Computed values

Task: estimate the DFT (PBEsol) result for ordered Ba0.5Ca0.5RhH3 (space group Fm-3m).
Answer: V/N 10.6 Å3/atom